DFT results

thermal ALD of Ni2Si on Ni-terminated δ-Ni2Si(100) (axes b < a < c) from Ni(dmap)2, then SiH2I2, doses: 10 Pa for 2 s then 100 Pa for 10 s, with 5 s purges, dmap: 1-dimethylamino-2-propoxide by a mean-field microkinetic model on r2SCAN+rVV10//rev-vdW-DF2 (worse than guessing on published processes) (remark: this model missed its lab check; growth from the precursor alone may be false; the model has no sink for the precursor's carbon, so any that stays limits growth; some by-products' volatility is assumed; saturation is unsure, as dense layers rebuild the surface; no growth of Ni2Si, with solid SiO2 favoured; that may be false, as this functional puts deposition too far uphill) → net Ni growth per cycle (100 °C) 0.00 atoms/nm², net Si growth per cycle (100 °C) 0.00 atoms/nm², net Ni growth per cycle (200 °C) 0.00 atoms/nm², net Si growth per cycle (200 °C) 0.00 atoms/nm², net Ni growth per cycle (300 °C) 0.00 atoms/nm², net Si growth per cycle (300 °C) 0.00 atoms/nm²